[PBE+U] orthorhombic manganese silicon nitride (MnSiN2) [Pna21, No. 33]: magnetic moment per atom = 0.0 Bohr magnetons per atom
[DFT (PBE)] MnRh2Sn [Fm-3m], on the lattice of MnRh2Ge: magnetic moment per atom = 1.1 Bohr magnetons per atom [experiment: unstrained MnRh2Sn (L21, Fm-3m): saturation moment per atom = 0.775 μB (spontaneous magnetisation at 4.2 or 5 K)]
[PBE+U] orthorhombic Gd3 Pd2 Si3 [Cmcm, No. 63]: magnetic moment per atom = 0.0 Bohr magnetons per atom
[DFT (PBE)] rock-salt CrN [Fm-3m] (remark: not the ground state): magnetic moment per atom = 1.3 Bohr magnetons per atom